DFT-PBEsol gives interstitial fluorine in c-boron nitride (charge state -1) an onsite force constant Φ_ii of the fluorine atom along any direction of 29.9 eV/Å².

DFT-HSE06 predicts that a substitutional fluorine impurity in carbon (C) in Fd-3m, cubic (neutral charge state with 1 unpaired electron) (remark: its small supercell probably lowers the symmetry; from a small supercell, whose images affect the defect strongly) has a minimum principal value of the onsite force-constant tensor Φ_ii of the fluorine atom of 11.9 eV/Å², a middle eigenvalue of the on-site force-constant matrix of F of 12.5 eV/Å² and an on-site force constant of F along the stiffest direction of 45.6 eV/Å².